DFT results

1. Nb5Se4 [I4/m], Zn substituting for Nb (7-fold site), 1 in 15: HSE06 hybrid DFT density of states within about 0.4 eV of the Fermi level 0.351 states/eV per atom